{"compound": "trigonal ScHfTe3", "space_group": "P3m1", "method": "r2SCAN meta-GGA", "bulk modulus [GPa]": 24}